DFT results

optB88-vdW gives a Pb-for-Sr substitution in monoclinic Sr2AuBiO6 (C2/m) (1 out of 10) (remark: doubtful: it includes the strain energy of another functional's geometry) a substitutional energy of 4.42 eV.
WC predicts that a slab cut parallel to the (100) plane of ZrAuCu (roughly 8 Å in thickness, outermost Au sites occupied by Pt) (remark: doubtful) has a net spin moment of 0.01 μB per atom.
r2SCAN gives an Ir-for-Bi substitution in dreyerite (BiVO4) (1 out of 6) a computed maximum bandgap in the neighbourhood of the Fermi energy of 1.760 eV and a computed energy gap between occupied and unoccupied states of 1.760 eV.
optB88-vdW gives a neutral Sr-on-Ag antisite defect (site 3 of 3) in tetragonal SrAg6As2 (P4/mmm) (36 atoms per supercell, pure elements as reference) (remark: doubtful: it includes the strain energy of another functional's geometry) a formation energy E_f of -0.43 eV.
r2SCAN predicts that monoclinic Ru2Co3Ni2 (Cm) (remark: doubtful) has an E_form of 0.13 eV/atom.
r2SCAN gives Mg substituting for Ag in AgCu4AuSn2 (Amm2) (1 in 4) a substitutional energy of -0.42 eV.
PBEsol gives the (11-20) ζ-V4C3 surface (film thickness 5.8 Å) a surface energy γ of 3.58 J/m².
HSE06 gives a neutral Mo vacancy defect in tetragonal V2MoSi (P42/mmc) (32-site supercell) (remark: doubtful: the average over energy may be far from the value at the Fermi level itself, and can even change the other way) an average DOS within approximately ±0.4 eV of the Fermi level of 0.451 states/eV per atom.
HSE06 gives orthorhombic La3Ni2N3SbP (Cmcm) an E_form of -1.06 eV/atom.
PET-OMAD-S (machine-learned potential) predicts that a P-for-Te substitution (next to 4 Hg) in tetragonal Hg2ZnTe3 (I-4m2) (1 out of 15) has a substitutional energy of 0.73 eV.
r2SCAN predicts that tetragonal Ca2LaIn9 (P4/mmm) has a lattice parameter a of 4.720 angstrom and a cell length c of 14.06 angstrom.
PET-OMAD-S (machine-learned potential) predicts that the (110) tetragonal Ir8Cu surface (I4/mmm) (film thickness 17.2 Å) has a surface energy γ of 3.04 J/m².
Experiment gives undoped In2Ge2O7 (C2/m) a band gap of 4.43 eV. CAM-B3LYP gives a Cu-for-In substitution in thortveitite-type In2Ge2O7 (C2/m) (1 out of 6) a computed maximum bandgap in the neighbourhood of the Fermi energy of 5.619 eV, a computed energy gap between occupied and unoccupied states of 5.619 eV, a total spin magnetic moment of the cell of 2 μ_B and a maximum site-projected spin moment of 1.162 μ_B.
r2SCAN gives a Sb-for-Te substitution (next to 5 Pb and 1 Sn) in monoclinic Pb3Sn2HgTe6 (Pm) (1 out of 12) (remark: doubtful: the cells may differ in a second way, such as a distortion that only some of them made, so their differences needn't come from the stated change) a substitutional energy of 1.11 eV.
MACE-MPA-0 (machine-learned potential) predicts that rhombohedral ordered Cd0.25Hg0.75Se0.5Te0.5 (R3m) has a shear modulus (VRH average) of 13.86 GPa, an E_VRH of 37.03 GPa, a c11 of 61.42 GPa, a c12 of 28.80 GPa, a c13 of 23.23 GPa and a c33 of 64.38 GPa.
PBEsol predicts that monoclinic KGeF2Cl (P21/m) has a compression modulus of 11 GPa.
HSE06 predicts that Au substituting for Zn (site 4 of 5) in 15R-ZnS (R3m) (1 in 15) (remark: doubtful: it includes the strain energy of another functional's geometry) has a substitutional energy of 3.36 eV.
LDA predicts that a Sn-for-Al substitution (site 3 of 3) in trigonal ordered In0.5Ga0.125Al0.375N (P3m1) (1 out of 9) (remark: doubtful: it includes the strain energy of another functional's geometry) has a substitutional energy of 3.42 eV.
In experiments on CdSnO3 (R-3), the band gap is 3.07 eV (ilmenite). optB86b-vdW predicts that ilmenite CdSnO3 (R-3) has a computed maximum bandgap in the neighbourhood of the Fermi energy of 1.203 eV and a computed energy gap between occupied and unoccupied states of 1.203 eV.
PBEsol predicts that the (010) monoclinic Li2Ba2ThS5 surface (C2/m) (film thickness 8.4 Å) has a conduction band minimum below the vacuum level of 2.67 eV.
WC gives triclinic Sr4Ni4SbAs3N2 (P1) an average DOS within approximately ±0.4 eV of the Fermi level of 0.620 states/eV per atom.
PET-MAD-S 1.6 (machine-learned potential) gives the (110) C11b Zr2Cu surface (film thickness 11.3 Å) a surface energy γ of 1.87 J/m².
HISS gives tetragonal Sc2PdAu (P4/mmm) an avg. Fermi velocity v_F of 7.619 10⁵ m/s.
HSE06 predicts that the (010) orthorhombic CdGaNO surface (Pca21) (film thickness 13.8 Å) has a nearest-neighbor distance averaged over all atoms of 1.979 angstrom, a slab thickness between the outermost nuclei of 11.76 angstrom and a closest atom–atom distance of 1.902 angstrom.
rVV10 gives a neutral native Ti interstitial in trigonal TiSn4S10 (P-3m1) (45 atoms per supercell, pure elements as reference) a formation energy E_f of -1.82 eV.
HSE06 predicts that tetragonal ZrTiNbSb (I4/mmm) has an elastic Debye temperature θ_D of 378.2 K.
HSE06 gives a nanosheet of TiSn4S5Se5 an E_vac − E_VBM of 6.47 eV.
r2SCAN predicts that the (001) tetragonal YbNi4As2 surface (P42/mnm) (film thickness 3.7 Å) has a workfunction of 4.12 eV.
WC gives orthorhombic InGa4N4Sb (Imm2) (remark: doubtful: it includes the strain energy of another functional's geometry) an E_form of -0.35 eV/atom.
Stillinger-Weber (force field) predicts that the (010) surface of HgZnS2 (Pna21) (15.9 Å film) has a surface energy γ of 0.90 J/m².
rVV10 predicts that a neutral Pt vacancy defect (site 2 of 3) in monoclinic Pt5PdTe12 (C2/m) (36 atoms per supercell, pure elements as reference) has a formation energy E_f of 1.96 eV.
r2SCAN predicts that the (100) tetragonal BaFeSi3 surface (I4mm) (film thickness 8.5 Å) (remark: doubtful: it includes the strain energy of another functional's geometry) has a surface energy γ of 0.48 J/m².